DD-PBE0 on HSE06 geometries predicts that the vacancy–Mg complex (VIn–MgIn) in bixbyite In2O3 in Ia-3, #206 (charge -1, spin 1/2, on the In site with 6 O at a mean 2.18 Å and the In site with 6 O at a mean 2.19 Å, about C1 symmetry, nucleus: In with 6 O at 2.09 to 2.49 Å, 3.33 Å from the atom with the most spin) has an e²Qq/h of ¹¹⁵In of 311 MHz and a site spin magnetisation (Voronoi-cell integration) of -0.001 electrons.